Simulation summary

| crystal | space group | system | theory | remark | calculated largest energy gap near the Fermi level [eV] |
|---|---|---|---|---|---|
| La2WO6 | P2_1/c | neutral O vacancy (site 1 of 3), 36-atom cell | CAM-B3LYP | doubtful | 4.510 |